Computed values

| compound | system | functional | remark | result |
|---|---|---|---|---|
| substrate-free ZrO$_{2}$ film with a thickness of 8 cation layers, cut parallel to the (011) plane of the polar Pca21 crystal | polarization axis c, -3% applied biaxial strain, adsorbate-free | r2SCAN+rVV10 | not checked against measurements; it may have no barrier to the lower form; only metastable | interplanar spacing of cation planes 1 and 2, indexed from the surface the polarization points toward 1.937 Å; interplanar spacing of cation planes 2 and 3, indexed from the surface the polarization points toward 1.802 Å; interplanar spacing of cation planes 3 and 4, indexed from the surface the polarization points toward 1.816 Å; interplanar spacing of cation planes 4 and 5, indexed from the surface the polarization points toward 1.890 Å; interplanar spacing of cation planes 5 and 6, indexed from the surface the polarization points toward 1.793 Å; interplanar spacing of cation planes 6 and 7, indexed from the surface the polarization points toward 2.006 Å |
| a free-standing (100) film of 8 cation layers cut from tetragonal (P42/nmc) Hf0.5Zr0.5O2 | indexed on a 3.6 × 3.6 × 5.2 Å cell, Hf and Zr in alternate planes, bare | r2SCAN+rVV10 | not checked against measurements; it may have no barrier to the lower form; only metastable | mean interplanar spacing of cation planes 1 and 2 over both film surfaces, indexed from each surface inwards 1.514 Å; mean interplanar spacing of cation planes 2 and 3 over both film surfaces, indexed from each surface inwards 1.948 Å; mean interplanar spacing of cation planes 3 and 4 over both film surfaces, indexed from each surface inwards 1.744 Å; mean interplanar spacing of cation planes 4 and 5 over both film surfaces, indexed from each surface inwards 1.831 Å |
| free-standing rutile (P42/mnm) SnO$_{2}$(100) slab with 6 cation layers | 2×1 supercell of 30 Å², on each face 2 O sites each replaced by 2 F | r2SCAN+rVV10 | not checked against measurements | mean interplanar spacing of cation planes 1 and 2 over both film surfaces, indexed from each surface inwards 2.338 Å; mean interplanar spacing of cation planes 2 and 3 over both film surfaces, indexed from each surface inwards 2.370 Å; mean interplanar spacing of cation planes 3 and 4 over both film surfaces, indexed from each surface inwards 2.371 Å |
| a free-standing (101) film of 10 cation layers cut from polar orthorhombic (Pca21) HfO2 | polar axis c, bare | r2SCAN+rVV10 | not checked against measurements; it may have no barrier to the lower form; only metastable | interplanar spacing of cation planes 1 and 2, indexed from the surface the polarization points toward 1.359 Å; interplanar spacing of cation planes 2 and 3, indexed from the surface the polarization points toward 2.025 Å |